Simulation summary

Crystal  Space group  System  Theory  Remark  Result
MoWSTe₃  P3m1  substitutional bismuth on the molybdenum site (BiMo), 1 in 4  r2SCAN  doubtful: it includes the strain energy of another functional's geometry  ΔE_sub 3.74 eV
Al₂GaP₃  P3m1  (112̄0) surface plane, 7.7 Å film  PBEsol  -  surface formation energy 0.95 J/m^2
SnTaSe₄  P3̄m1  substitutional antimony on the tantalum site (SbTa), 1 in 4  r2SCAN+rVV10  -  near-Fermi-level density of states (DOS, window half-width ≈ 0.4 eV) 0.218 states/eV per atom
InYN₂  P4/mmm  -  PBE  -  average volume per atom 14.2 Å³/atom